{"formula": "tungstenite (S2W)", "sg": "P63/mmc, hexagonal", "case": "carbon–carbon defect pair (C_{S}–C_{S}), 2H polytype, at the measured lattice, charge 0, D3h symmetry, local vibrational mode: the 4th highest of 5, shared by the defect's C and C", "xc": "r2SCAN", "harmonic wavenumber [cm^-1]": 545, "harmonic LVM frequency ω of the doubly ¹³C-labeled defect (both ¹²C replaced) [cm^-1]": 526}
{"formula": "hydroxylated monoclinic HfO2(-111), with 2.3 terminal OH and 2.3 bridging OH per nm²", "case": "band of the bend of CH bonded to two C and Ru (mixed with the C-C stretch of CH bonded to two C and Ru; the 3rd highest in wavenumber of 4 such; 3 modes per cell) at the reacting site after the step O-H* + Ru(EtCp)(dmpd) → O-Ru(EtCp)* + Hdmpd (dmpd = 2,4-dimethylpentadienyl), 1.3 nm² cell", "xc": "r2SCAN+rVV10", "remark": "such values missed their lab check in r2SCAN+rVV10; the product may have lower forms", "intensity-weighted mean harmonic frequency [cm^-1]": 1032}
{"formula": "OH-terminated α-cristobalite SiO2(101) with 4.9 single Si-OH groups per nm²", "case": "band of the bend of OH bonded to Si and Zr (mixed with the bend of OH bonded to Si; Si-O stretch of OH bonded to Si; one mode per cell) at the reacting site before the step Zr-O-H* + HfCl4 → Zr-O-HfCl3* + HCl (earlier: ZrCl4 binds at O-H and loses Cl as HCl, then H2O replaces the grafted group's Cl with OH, releasing HCl (three times)), cell area 1.6 nm²", "xc": "rev-vdW-DF2", "remark": "such values missed their lab check in r2SCAN+rVV10", "harmonic wavenumber [cm^-1]": 963}
{"formula": "α-Al2O3", "sg": "R-3c", "case": "C on Al's site next to Ca on Al's site, charge -3, C1 symmetry, local vibrational mode: the only one found about its light atoms", "xc": "RPBE at r2SCAN's lattice", "remark": "its lab check passed, but had no case like this", "harmonic wavenumber [cm^-1]": 1046}
{"formula": "periclase (MgO)", "case": "scandium–hydrogen defect pair (Sc_{Mg}–H_{i}), charge 0, C3v symmetry, local vibrational mode: the highest of 2", "xc": "r2SCAN", "harmonic wavenumber [cm^-1]": 1956, "wavenumber ν̃ in the harmonic approximation for ²H on the defect's H site [cm^-1]": 1399}
{"formula": "bare Ru(0001) surface", "case": "band of the symmetric Ru-F stretch of F bonded to three Ru (2 modes per cell) at the reacting site before the step WF4* → WF3* + F* (earlier: WF6 dissociates at its bond to F, then the fragment gives F to the face), cell area 1.0 nm²", "xc": "rev-vdW-DF2", "remark": "such values missed their lab check in r2SCAN+rVV10", "intensity-weighted mean harmonic frequency [cm^-1]": 374}
{"formula": "H-terminated Si(100)-(2×1) (one H per dimer atom)", "case": "gain peak (mostly the C-N stretch of N bonded to C and Mo) in the infrared difference spectrum (after less before, reacting groups only, field normal to the surface, 20 cm-1 line width) of the step Si-H* + Mo(NtBu)2(NMe2)2 → Si-Mo(NtBu)2(NMe2)* + HNMe2, cell area 1.2 nm²", "xc": "r2SCAN+rVV10", "remark": "the product may have lower forms", "harmonic wavenumber [cm^-1]": 1251}
{"formula": "rutile GeO2", "case": "fluorine–silicon defect pair (F_{O}–Si_{Ge}), charge +1, C2v symmetry, local vibrational mode: the highest of 2, mostly of atoms other than the defect's Si and F", "xc": "RPBE at r2SCAN's lattice", "remark": "its lab check passed, but had no case like this; may lie within the host's longitudinal optical band", "harmonic wavenumber [cm^-1]": 884}
{"formula": "bare Mo(110)", "case": "band of the C-O stretch of O bonded to C and Mo (one mode per cell) at the reacting site after the step W(CO)6 → W(CO)5* + CO*, 1.1 nm² cell", "xc": "r2SCAN+rVV10", "remark": "such values missed their lab check in r2SCAN+rVV10; the product may have lower forms", "harmonic wavenumber [cm^-1]": 1277}
{"formula": "hexagonal La2O3", "sg": "P-3m1", "case": "Al on La's site next to N on O's site, charge +4, at a 4-fold site of O, C1 symmetry, local vibrational mode: the 3rd highest of 6, mainly a stretch of O-Al", "xc": "RPBE at r2SCAN's lattice", "remark": "its lab check passed, but had no case like this", "harmonic wavenumber [cm^-1]": 744}
{"formula": "β-Si3N4(0001) with 6.0 NH2 and 6.0 NH per nm²", "case": "band of the antisymmetric Si-N stretch of NH2 bonded to two Si (one mode per cell) at the reacting site after the step N-H* + MoF6 → N-MoF5* + HF, 1.5 nm² cell", "xc": "rev-vdW-DF2", "remark": "such values missed their lab check in r2SCAN+rVV10; other bonds also changed, which the equation doesn't show; the product may have lower forms; less sure, as it couples to atoms that were held", "harmonic wavenumber [cm^-1]": 715}
{"formula": "amorphous InGaZnO4 surface model (OH coverage = 6.9 nm⁻²)", "case": "band of the O-H stretch of hydrogen-bonded OH bonded to Ga and In (one mode per cell) at the reacting site before the step O-GaMe2* + H2O → O-GaMe(OH)* + CH4 (earlier: GaMe3 binds at O-H and loses Me as CH4), cell area 1.2 nm²", "xc": "PBEsol", "remark": "such values missed their lab check in r2SCAN+rVV10; one small patch, and a learned potential made the glass; noisy force constants", "harmonic wavenumber [cm^-1]": 3145}